We ran r2SCAN+U on a neutral O-site vacancy in calcium magnesium metasilicate diopside (O-rich) and found that its formation energy is 6.16 eV.